Calculated properties

Crystal & Space group & Case & Functional & Closest chromium–oxygen distance, charge state -1 [Å] & Chromium displacement from the lattice site in the -1 charge state [Å] & Closest chromium–oxygen distance, charge state -2 [Å] & Chromium displacement from the lattice site in the -2 charge state [Å] & Closest chromium–oxygen distance, charge state -4 [Å] & Chromium displacement from the lattice site in the -4 charge state [Å] \\
\hline
lead zirconate & Pbam & point defect Cr_Zr & hybrid DFT (HSE06) & 2.01 & 0.06 & 2.05 & 0.03 & 1.96 & 0.84 \\